Computed values

(110) surface of Ir by DFT-PBEsol → d-band center ε$_d$ (top-layer Ir, vs. E$_F$) -2.09 eV